First-principles data

## HfS2:Br (space group P-3m1) with Br substituting 2.08% of S, [Br_S] = 6.2×10²⁰ cm⁻³, layered crystal in bulk form, neutral dopant superlattice, r2SCAN+rVV10 cell parameters of the undoped host, SOC excluded
TASK on r2SCAN+rVV10 geometries results
remark: not checked against measurements
number of free electrons per dopant: 1

## wurtzite gallium nitride, complex of substitutional lithium on the gallium site and substitutional phosphorus on the nitrogen site, charge -1, spin 1/2, about C3v symmetry, nucleus: Ga with 3 N at 1.93 to 1.95 Å and 1 P at 2.24 Å, 2.24 Å from the atom with the most spin, mean of 3 alike
hybrid DFT (HSE06) results
quadrupole coupling eQVzz/h of ⁶⁹Ga: -7.23 MHz
field-gradient asymmetry η: 0.34
net spin on the atom (in its Voronoi cell): 0.017 electrons
net s spin on the atom (in its PAW sphere): -0.001 electrons
net p spin on the atom (in its PAW sphere): 0.003 electrons
net d spin on the atom (in its PAW sphere): 0.005 electrons